First-principles data

The F_i defect in bixbyite In2O3 (space group Ia-3, no. 206) (charge 0, spin 1/2, about C1 symmetry, nucleus: In with 6 O at 2.12 to 2.27 Å, 2.27 Å from the atom with the most spin) was studied in PBEsol on HSE06 geometries (remark: the isotropic part lacks core polarization), where its A_iso(¹¹⁵In) equals -72.8 MHz and its anisotropic ¹¹⁵In hyperfine interaction constant b (A∥ = a + 2b) equals -1.78 MHz.
Within DD-PBE0 on HSE06 geometries, the (V_O + V_Zn) complex in ZnGaInO4 (space group P2/m, no. 10) (Ga and Zn ordered in rows, charge +1, spin 1/2, on the O site with 2 Ga and 2 Zn at a mean 1.99 Å, about C1 symmetry, nucleus: In with 6 O at 2.13 to 2.23 Å, 2.22 Å from the atom with the most spin) (remark: the isotropic part lacks core polarization) is found to have an A_iso(¹¹⁵In) of -161 MHz and an anisotropic ¹¹⁵In hyperfine interaction constant b (A∥ = a + 2b) of 1.16 MHz.